compound	space group	case	experimental value	theory	remark	result
Ga$_{2}$AsCl	Pmn2$_{1}$	-1% equibiaxial strain in (001)	-	PBEsol	-	hole eff. mass (directional harmonic avg.) 0.801 m0; total energy per atom referenced to zero strain 0.793 meV/atom; direction-averaged in-plane stress σ$_{ip}$ (positive for tension) -0.397 GPa
NbTaP$_{2}$	Pc	+0.75% equibiaxial strain in (001)	-	r2SCAN	-	calculated band-gap energy 0.0 eV
InNbC2	P63mc	+1.2% biaxial strain in the (11-20) plane	-	HSE06@PBE	-	calculated E$_{g}$^dir 1.761 eV
RuNbSr$_{2}$O$_{6}$	I4/m	-	-	HSE06	-	net magnetization 0.1 μB per atom
Al$_{2}$PSb	P4/mmm	-	-	PET-OMat-S (machine-learned potential)	-	V/N 20 Å³ per atom
Ti4CN3	Cmmm	+3.6% uniaxial strain along [001]	-	LDA	-	density of states N(E) averaged over approximately E$_{F}$ ± 0.2 eV 0.392 states/eV per atom
Ga$_{2}$In$_{2}$SSe$_{3}$	P3m1	-	-	MACE-MPA-0+D3(BJ) (machine-learned potential)	-	V/N 27 Å³ per atom
W2Se3Te	P3m1	at 2 GPa	-	PBE0@PBE	-	calculated E$_{g}$^dir 2.459 eV
Zr$_{2}$HfN$_{3}$	Cmcm	-3% equibiaxial strain in (001)	-	PBEsol	-	lattice parameter along the a axis 4.398 Å; b 13.19 Å; c lattice constant 4.592 Å; theoretical density 10.05 g/cm³; average nearest-neighbor distance 2.184 Å; shortest N–X distance (X in the first shell) 2.164 Å
ordered AlTe0.25S0.25Se0.5	-	atomically thin sheet	-	PBEsol	-	average nearest-neighbor distance 2.429 Å; vertical distance between the top and bottom atoms 5.163 Å; lattice parameter along the a axis 3.767 Å; b 6.488 Å; mean Al-site bond distance (CN = 4) 2.498 Å
AlInSb$_{2}$	P$\bar{4}$m2	+1.5% equibiaxial strain in (001)	-	PBEsol	-	strain along the (001) plane normal -1.624 %
VAlC$_{2}$	P3m1	-2% equibiaxial strain in (0001)	-	PBEsol	-	calculated band-gap energy 0.0 eV
MoWS$_{2}$Se$_{2}$	P$\bar{3}$m1	uniaxial [1$\bar{1}$00] strain of -0.5%	-	PBE+D3(BJ)	-	hole eff. mass (directional harmonic avg.) 1.057 m0; total energy per atom referenced to zero strain 0.329 meV/atom; uniaxial tensile stress (negative in compression) -1.045 GPa
SnSiGe$_{2}$	P3m1	uniaxial [11$\bar{2}$0] strain of +2.4%	-	PET-MAD-S 1.6+D3(BJ) (machine-learned potential)	-	total energy per atom referenced to zero strain 3.710 meV/atom; uniaxial tensile stress (negative in compression) 2.012 GPa
Hf$_{2}$SrBaO$_{6}$	Amm2	-	-	PBEsol	doubtful	E$_{form}$ -3.4 eV atom⁻¹
HfRuV2S8	P2/m	-	-	PBE	-	calculated band-gap energy 0.0 eV
SnCsI$_{2}$Br	P4/mmm	-	-	revPBE	without LO-TO splitting	highest Γ-point phonon frequency 38 cm-1
CoCdK$_{2}$F$_{6}$	C2	-	-	PBE+U	-	calculated gap between occupied and unoccupied bands at the sampled k-points (may overestimate the band gap, reported as 0 below 0.1 eV) 2.80 eV
Nb$_{7}$Zr	P2/m	-2.25% biaxial strain in (100), no Poisson relaxation	-	PBEsol	-	density of states N(E) averaged over approximately E$_{F}$ ± 0.2 eV 1.477 states/eV per atom; direction-averaged in-plane stress σ$_{ip}$ (positive for tension) -8.689 GPa
O3-type sodium thiochromite	-	-	-	PBEsol	-	lowest zone-centre optic mode frequency (negative when imaginary) 142.5 cm-1
Al	Fm-3m	-	shear modulus = 26.2 GPa (high purity, annealed), Young's modulus = 70 GPa (fcc), C11 = 106.9 GPa (fcc, single crystal), C12 = 62 GPa (fcc)	PBE	-	density of states N(E) averaged over approximately E$_{F}$ ± 0.2 eV 0.388 states/eV per atom; average Fermi velocity 14.99 10⁵ m/s; Voigt–Reuss–Hill shear modulus 32.28 GPa; E$_{VRH}$ 85.18 GPa; elastic modulus C$_{11}$ 115.2 GPa; elastic modulus C$_{12}$ 60.22 GPa
ReMo$_{3}$S$_{5}$Se$_{3}$	P3m1	uniaxially strained by +3% along [1$\bar{1}$00], zero transverse strain	-	PBE+D3(BJ)	-	density of states N(E) averaged over approximately E$_{F}$ ± 0.4 eV 0.238 states/eV per atom; degree of spin polarisation around E$_{F}$ 13.79 %; largest local magnetic moment (spin contribution) 0.280 μB; total energy per atom referenced to zero strain 7.600 meV/atom; uniaxial tensile stress (negative in compression) 4.320 GPa
MoWO$_{4}$	Cmmm	-	-	HSE06	-	calculated band-gap energy 0.0 eV
ZrLi$_{8}$O$_{6}$	R$\bar{3}$	-	-	PET-OMat-S+D3(BJ) (machine-learned potential)	-	lowest zone-centre optic mode frequency (negative when imaginary) 197.3 cm-1